{"formula": "Ag2MgSnSe4", "sg": "I-4", "xc": "HSE", "calculated electronic band gap [eV]": 1.3}